crystal; space group; functional; r2SCAN electronic dielectric constant
SrH2; Fm-3m, No. 225; DFT-r2SCAN; 3.36